| formula | space group | system | functional | result |
|---|---|---|---|---|
| HfTaC | Pnma | - | r²SCAN | magnetic moment 0.00 Bohr magnetons per atom |
| scheelite hafnium germanate | - | - | r2SCAN+rVV10 | magnetic moment 0.00 Bohr magnetons per atom |
| Bi₂MoO₆ | Aea2 | Ag at an interstitial site (Agᵢ) | the study of a defect (r2SCAN, against HSE06's band edges) | defect formation energy E_f (E_F at midgap, most favorable chemical potentials) 2.16 eV; formation energy of the interstitial with the Fermi level at midgap, referenced to the pure element 2.16 eV |
| Ti2Ni3Si | P63/mmc | (11-20) surface | r²SCAN | surface formation energy 2.48 J m⁻² |
| Fe₂WO₆ | Pbcn | - | r2SCAN+U | crystal density 6.82 g/cm³; decomposition energy ΔE_d (compound minus competing phases) 10 meV atom⁻¹ |
| IrGe | Pnma | - | r²SCAN | magnetic moment 0.00 Bohr magnetons per atom |
| wurtzite GaN | P63mc | - | an optimally tuned hybrid (PBE-based, with a spin-orbit correction) | theoretical energy difference ΔE_g between the smallest direct and fundamental band gaps using the optimally tuned (OT) hybrid 0.00 eV |
| Ti3Sn7O20 | Cmmm | - | the study of doping limits (r2SCAN, against HSE06's band edges) | p-type doping limit relative to the valence band maximum 1.01 eV |